Calculated properties

Zr<sub>2</sub>MoHfSi<sub>4</sub> (space group Pm) by PBE → density of states within about 0.2 eV of the Fermi level 0.537 states/eV per atom
K2NaAlF6 (space group Fm-3m), +1.5% biaxial strain in the (111) plane, other dimensions held by GLLB-SC → electron effective mass 0.61 m_e
Ge<sub>3</sub>C (space group P6<sub>3</sub>mc) by PET-OMat-S (machine-learned potential) → bulk modulus 81 GPa
Fe<sub>2</sub>Co (space group Fmmm), -1.5% biaxial strain in the (010) plane by MEAM (force field) → volume 11 Å³/atom